Relaxed structures from a DFT study of the reaction Al(CH3)3(g) → Al(CH3)2* + CH3* (dissociative adsorption; Al(CH3)2 goes to the N atom and CH3 to the In atom) at two top atoms that face each other across a trough (bare In and bare N) on clean InN(10-10)

They can include metastable forms and reference structures, such as a clean host or a free molecule. Learned potentials proposed many of the starting structures, and made any amorphous part.

A slab (AlC3H25In48N48), relaxed in r2SCAN+rVV10 with the first 48 atoms held:
125
Lattice="14.1508 0 0 0 11.4112 0 0 0 25" pbc="T T F"
H 0 5.147 6
H 3.538 5.147 6
H 7.075 5.147 6
H 10.613 5.147 6
H 0 10.852 6
H 3.538 10.852 6
H 7.075 10.852 6
H 10.613 10.852 6
H 0 2.487 6.701
H 3.538 2.487 6.701
H 7.075 2.487 6.701
H 10.613 2.487 6.701
H 0 8.193 6.701
H 3.538 8.193 6.701
H 7.075 8.193 6.701
H 10.613 8.193 6.701
In 0 0 7.658
In 3.538 0 7.658
In 7.075 0 7.658
In 10.613 0 7.658
N 0 2.165 7.658
N 3.538 2.165 7.658
N 7.075 2.165 7.658
N 10.613 2.165 7.658
In 0 5.706 7.658
In 3.538 5.706 7.658
In 7.075 5.706 7.658
In 10.613 5.706 7.658
N 0 7.87 7.658
N 3.538 7.87 7.658
N 7.075 7.87 7.658
N 10.613 7.87 7.658
In 1.769 2.853 8.68
In 5.307 2.853 8.68
In 8.844 2.853 8.68
In 12.382 2.853 8.68
N 1.769 5.018 8.68
N 5.307 5.018 8.68
N 8.844 5.018 8.68
N 12.382 5.018 8.68
In 1.769 8.558 8.68
In 5.307 8.558 8.68
In 8.844 8.558 8.68
In 12.382 8.558 8.68
N 1.769 10.723 8.68
N 5.307 10.723 8.68
N 8.844 10.723 8.68
N 12.382 10.723 8.68
N 1.78 2.134 10.709
N 5.307 2.131 10.701
N 8.833 2.134 10.709
N 12.382 2.132 10.702
In 1.768 5.653 10.736
In 5.307 5.654 10.735
In 8.846 5.653 10.736
In 12.382 5.659 10.737
N 1.764 7.834 10.701
N 5.307 7.836 10.705
N 8.849 7.834 10.701
N 12.382 7.839 10.709
In 1.772 11.367 10.736
In 5.307 11.369 10.724
In 8.842 11.367 10.736
In 12.382 11.363 10.731
In 3.553 2.848 11.72
In 7.06 2.848 11.72
In 0.003 2.851 11.693
In 10.611 2.851 11.693
In 0.002 8.55 11.708
In 3.53 8.542 11.692
In 7.083 8.542 11.692
In 10.611 8.55 11.708
N -0.001 5.004 11.768
N 3.538 5 11.76
N 7.075 5 11.76
N 10.614 5.004 11.768
N 0.001 10.703 11.754
N 3.552 10.697 11.766
N 7.062 10.697 11.766
N 10.612 10.703 11.754
N 3.574 2.124 13.797
N 7.039 2.124 13.797
N 10.621 2.119 13.772
N 14.143 2.119 13.772
N 0.013 7.827 13.798
N 3.509 7.811 13.772
N 7.104 7.811 13.773
N 10.6 7.827 13.798
In 3.533 11.382 13.846
In 7.081 11.382 13.845
In 3.534 5.643 13.876
In 7.079 5.643 13.876
In 0.007 5.668 13.888
In 10.606 5.668 13.888
In 10.625 11.378 13.862
In 14.14 11.378 13.862
In 1.774 2.974 14.54
In 8.839 2.974 14.54
In 12.382 3.013 14.546
In 5.306 8.572 14.531
In 1.772 8.723 14.59
In 8.841 8.723 14.59
In 12.382 8.698 14.555
In 5.306 3.001 14.728
N 1.769 4.995 14.816
N 8.845 4.995 14.816
N 12.382 5.032 14.822
N 5.306 5.056 14.834
N 5.307 10.642 14.826
N 12.382 10.721 14.813
N 1.768 10.755 14.787
N 8.846 10.755 14.787
H 4.381 1.61 16.443
H 6.222 1.612 16.443
Al 5.307 10.72 16.754
C 5.301 1.33 16.981
H 3.667 8.691 16.982
H 6.96 8.704 16.988
H 2.749 10.198 17.103
H 7.869 10.216 17.109
C 3.694 9.723 17.381
C 6.926 9.736 17.386
H 5.301 1.848 17.939
H 3.702 9.59 18.469
H 6.916 9.604 18.474

A slab (AlC3H25In48N48), relaxed in r2SCAN+rVV10 with the first 48 atoms held:
125
Lattice="14.1508 0 0 0 11.4112 0 0 0 25" pbc="T T F"
H 0 5.147 6
H 3.538 5.147 6
H 7.075 5.147 6
H 10.613 5.147 6
H 0 10.852 6
H 3.538 10.852 6
H 7.075 10.852 6
H 10.613 10.852 6
H 0 2.487 6.701
H 3.538 2.487 6.701
H 7.075 2.487 6.701
H 10.613 2.487 6.701
H 0 8.193 6.701
H 3.538 8.193 6.701
H 7.075 8.193 6.701
H 10.613 8.193 6.701
In 0 0 7.658
In 3.538 0 7.658
In 7.075 0 7.658
In 10.613 0 7.658
N 0 2.165 7.658
N 3.538 2.165 7.658
N 7.075 2.165 7.658
N 10.613 2.165 7.658
In 0 5.706 7.658
In 3.538 5.706 7.658
In 7.075 5.706 7.658
In 10.613 5.706 7.658
N 0 7.87 7.658
N 3.538 7.87 7.658
N 7.075 7.87 7.658
N 10.613 7.87 7.658
In 1.769 2.853 8.68
In 5.307 2.853 8.68
In 8.844 2.853 8.68
In 12.382 2.853 8.68
N 1.769 5.018 8.68
N 5.307 5.018 8.68
N 8.844 5.018 8.68
N 12.382 5.018 8.68
In 1.769 8.558 8.68
In 5.307 8.558 8.68
In 8.844 8.558 8.68
In 12.382 8.558 8.68
N 1.769 10.723 8.68
N 5.307 10.723 8.68
N 8.844 10.723 8.68
N 12.382 10.723 8.68
N 1.774 2.134 10.699
N 5.307 2.136 10.698
N 8.815 2.136 10.715
N 12.372 2.13 10.706
In 8.843 5.648 10.739
In 12.381 5.65 10.738
In 1.765 5.655 10.737
In 5.308 5.655 10.732
N 1.769 7.837 10.705
N 5.308 7.835 10.699
N 8.846 7.833 10.706
N 12.388 7.833 10.702
In 1.777 11.368 10.735
In 5.308 11.376 10.723
In 8.846 11.369 10.732
In 12.391 11.364 10.736
In -0.001 2.839 11.693
In 10.595 2.834 11.706
In 3.551 2.874 11.7
In 7.044 2.863 11.745
In 3.542 8.526 11.699
In 7.073 8.53 11.696
In 0.003 8.553 11.698
In 10.619 8.553 11.69
N -0.001 4.994 11.765
N 3.537 5.028 11.765
N 7.072 5.015 11.769
N 10.613 4.987 11.759
N 0.012 10.707 11.773
N 3.558 10.681 11.765
N 7.064 10.687 11.754
N 10.618 10.707 11.759
N 3.524 2.132 13.721
In 3.502 0.004 13.815
N 7.034 2.133 13.809
N 10.59 2.112 13.799
N 14.14 2.111 13.78
N 0.013 7.819 13.782
N 3.565 7.834 13.807
N 7.04 7.816 13.797
N 10.632 7.798 13.764
In 7.154 11.41 13.806
In 3.58 5.638 13.899
In 7.023 5.622 13.902
In 10.609 5.643 13.874
In 0.005 5.66 13.881
In 0.015 11.37 13.893
In 10.635 11.365 13.878
In 1.771 3.004 14.518
In 12.371 2.993 14.548
In 8.852 8.648 14.519
In 12.387 8.691 14.546
In 8.813 2.993 14.589
In 1.775 8.699 14.557
In 5.308 8.724 14.572
In 5.253 2.851 14.838
N 5.3 4.933 14.844
N 1.778 5.024 14.814
N 8.833 5.025 14.811
N 12.383 5.014 14.817
N 1.799 10.724 14.837
N 8.86 10.665 14.762
N 12.397 10.711 14.826
N 5.34 10.806 14.85
Al 5.473 0.127 16.6
H 3.32 1.427 16.679
H 7.475 1.793 16.726
C 4.266 1.97 16.809
H 3.986 3.033 16.844
H 8.088 0.153 16.932
C 7.247 0.807 17.166
H 3.469 10.169 17.434
H 4.618 1.82 17.839
H 4.973 9.331 17.823
C 4.493 10.32 17.796
H 7.231 0.971 18.25
H 4.42 10.643 18.839
